Crystal & Theory & Activation barrier from the adsorbed reactant [eV] \\
\hline
loss of one H atom from adsorbed CH$_2$NH$_2$ to the Ru(10$\bar{1}$5) surface, leaving CHNH$_2$* and H* & RPBE//rev-vdW-DF2 & 0.70 \\